{"compound": "BiO2", "space_group": "C2/c", "system": "+2% uniaxial strain along [001]", "method": "DFT (PBEsol)", "static εr": 29.3}
{"compound": "HfNF", "space_group": "R-3m", "method": "BLYP", "ΔHf [eV atom⁻¹]": -2.60}
{"compound": "CsRhTe2", "space_group": "R-3m", "method": "r2SCAN meta-GGA", "lowest optical phonon frequency at Γ (imaginary shown as negative) [cm⁻¹]": 51.62}
{"compound": "AsVO4", "space_group": "I41/amd", "method": "r2SCAN meta-GGA", "calculated band gap [eV]": 1.67}
{"compound": "Na2CuTaS4", "space_group": "I-42m", "method": "TASK", "calculated band gap [eV]": 1.39}
{"compound": "Sc2Zn4AlGa3", "space_group": "C222", "method": "PET-OMat-S (machine-learned potential)", "lowest optical phonon frequency at Γ (imaginary shown as negative) [cm⁻¹]": 19.92}
{"compound": "Ta3W2Ti", "space_group": "Cmm2", "method": "HSE06 hybrid DFT", "average DOS within approximately ±0.2 eV of the Fermi level [states/eV per atom]": 0.835}
{"compound": "Ag2Cu3Al3", "space_group": "R32", "method": "PET-OMAD-S (machine-learned potential)", "atomic volume [A^3/atom]": 14.2}
{"compound": "HfRhPtIn", "space_group": "I-4m2", "method": "DFT-LDA", "average DOS within approximately ±0.2 eV of the Fermi level [states/eV per atom]": 0.293, "mean carrier speed at the Fermi energy [10⁵ m/s]": 2.811}
{"compound": "In3Al2GaSb6", "space_group": "C2/m", "method": "HISS", "atomic volume [A^3/atom]": 25.4}
{"compound": "Mg3Cu3In", "space_group": "R-3m", "method": "DFT (PBEsol)", "incompressibility [GPa]": 70}
{"compound": "Si2SSe3", "space_group": "C2", "system": "with the lattice vectors of Ge2SSe3", "method": "optB88-vdW", "calculated minimum direct band gap [eV]": 2.517}